DFT results

* Ti2GaGe3 [Amm2], +2.4% biaxial strain in the (001) plane: r2SCAN+SOC near-Fermi-level density of states (DOS, window half-width ≈ 0.2 eV) 0.331 states/eV per atom, total energy per atom referenced to zero strain 15.96 meV/atom, mean biaxial stress (tension positive) 6.372 GPa
* Hf<sub>2</sub>SnSiO<sub>8</sub> [C2/m]: hybrid DFT (HSE06) volume 11.1 Å3/atom
* Al<sub>3</sub>NiRhIrZr<sub>3</sub> [P-6]: DFT (PBEsol) E<sub>f</sub> -0.82 eV/atom
* GeSiC2 [P-6m2], at 4.5 GPa: DFT (LDA) calculated E<sub>g</sub> (direct) 1.402 eV
* Ag<sub>2</sub>Hf [P4/nmm]: DFT (r2SCAN) (remark: without LO-TO splitting) top zone-centre optical mode 165 cm⁻¹
* HfGeO4 [Cmmm]: DFT (PBEsol) hole eff. mass (directional harmonic avg.) 1.648 m0, arithmetic mean of the Voigt and Reuss shear moduli 115.8 GPa, Hill-averaged Young's modulus 297.1 GPa, Poisson's ratio (Hill) 0.283, longitudinal wave velocity of the polycrystalline aggregate 6.922 km s⁻¹
* ordered Hf<sub>1.5</sub>Zr<sub>0.5</sub>N [Amm2]: SevenNet-0 (machine-learned potential) volume 15.8 Å3/atom
* ScMgPt2Al [I-4m2]: DFT (PBEsol) volume 17.6 Å3/atom
* In<sub>2</sub>Al<sub>2</sub>AsBi<sub>3</sub> [P3m1], on the lattice of In2Al2AsSb3: hybrid DFT (HSE06) calculated band-gap energy 0.00 eV
* NaCdI3 [C2/m], on the lattice of AgCdI3: r2SCAN+D3(BJ) calculated E<sub>g</sub> (direct) 2.748 eV
* AlAgCu<sub>2</sub>S<sub>4</sub> [I-42m]: PET-OMAD-S (machine-learned potential) elastic modulus C<sub>44</sub> 22.28 GPa, Poisson's ratio (Hill) 0.411
* YClBr<sub>2</sub> [C2/m], +2.25% biaxial strain in the (001) plane: PET-MAD-S 1.6+D3(BJ) (machine-learned potential) (remark: without LO-TO splitting) top zone-centre optical mode 259 cm⁻¹